Calculated properties

Crystal & Symmetry & System & Functional & Remark & Result & observed \\
\hline
Ra$_{2}$SrPo$_{3}$ & #164 & (10-10) face, slab thickness = 4.4 Å & HISS & doubtful: it includes the strain energy of another functional's geometry & surface energy per unit area 0.62 J m⁻² & - \\
Ga$_{3}$BN$_{3}$P & #156 & B$_\text{P}^{×}$, supercell size: 32 atoms & PBEsol & doubtful: the moment doesn't fit the electron count, so bands are partly filled on this k-mesh & total magnetic moment per cell 0.623 μ_B; largest single-site spin moment (m$_{max}$) 0.114 μ_B & - \\
Sr$_{4}$Ag & #43 & (0 1 0) face, slab thickness = 3.8 Å & PBEsol & - & nearest-neighbor distance averaged over all atoms 3.035 angstrom; distance between the top and bottom atomic planes of the slab 2.123 angstrom; closest atom–atom distance 3.034 angstrom & - \\
Ag2TeI4 & I4/m & (100) surface, 8.0 Å film & WC & doubtful: it includes the strain energy of another functional's geometry & surface energy per unit area 0.26 J m⁻² & - \\
α-PtO$_{2}$ & #164 & - & r²SCAN+rVV10 & - & length of lattice vector a 3.134 angstrom; lattice constant c 4.013 angstrom; theoretical density 11.04 g cm⁻³; nearest-neighbor distance averaged over all atoms 2.035 angstrom; mean Pt–neighbor distance (6 nearest neighbors) 2.035 angstrom & a = 3.1, c = 4.14 Å, density = 10.2 g/cm³ \\
ordered Sn$_{0.2}$Ge$_{0.8}$Se$_{0.8}$Te$_{0.2}$ & #160 & - & HISS & - & theoretical energy gap 0.50 eV & - \\
Ca$_{3}$ZnAl$_{3}$Ge$_{2}$ & #157 & As$_\text{Ge}$, sublattice concentration 1/6 & r2SCAN & - & length of lattice vector a 7.066 angstrom; lattice constant c 4.336 angstrom; avg. dopant–NN distance (9 neighbors) 2.961 angstrom; change in average atomic volume 0.149 % & - \\
BaAuGa & #198 & (0 0 1) face, slab thickness = 10.4 Å & HSE06 & doubtful: it includes the strain energy of another functional's geometry & surface energy per unit area 0.73 J m⁻² & - \\
Cd2HgS2Se & Imm2 & (010) surface, 4.2 Å film & r2SCAN & - & surface energy per unit area 0.29 J m⁻² & - \\
Ga$_{2}$B$_{3}$N$_{5}$ & #8 & Va$_\text{N}^{×}$ (site 2 of 5), supercell size: 30 atoms & PBEsol & - & total magnetic moment per cell 0.991 μ_B; largest single-site spin moment (m$_{max}$) 0.081 μ_B & - \\
W & Pm-3n & Si substituting for W (12-fold site), 1 in 32 & vdW-DF3-opt2 & doubtful: it includes the strain energy of another functional's geometry & substitution energy 0.23 eV & - \\
Mg2Ir3Sb & P-3m1 & (10-10) surface, 3.8 Å film & HISS & - & DOS near E$_{F}$ (about ±0.2 eV) 0.540 states/eV per atom & - \\
ordered Ga$_{0.5}$Al$_{0.5}$N & #33 & (0 1 0) face, slab thickness = 9.4 Å & HSE06 & - & theoretical smallest direct gap 3.702 eV & - \\
Ag5SnSe6 & C2/m & neutral Ag vacancy (site 1 of 3), 36-atom cell, from the pure elements & r2SCAN & - & defect formation energy 0.49 eV & - \\
NaRhSe2 & R-3m & (11-20) surface, 3.8 Å film & r2SCAN & - & nearest-neighbor distance averaged over all atoms 2.538 angstrom; distance between the top and bottom atomic planes of the slab 2.380 angstrom; closest atom–atom distance 2.404 angstrom & - \\
Sr2SiO4 & Fddd & (010) surface, 5.1 Å film & rigid-ion Morse (force field) & - & surface energy per unit area 0.69 J m⁻² & - \\